First-principles data

Q: What does DFT (LDA) give for AgCuSn (P3m1) (using the AgCuAl cell parameters) (remark: doubtful)?
A: The mean Fermi velocity is 10.67 10⁵ m/s.